DFT results

Ca2Ir2In (space group Immm) / DFT (LDA) / density of states within about 0.2 eV of the Fermi level 0.453 states/eV per atom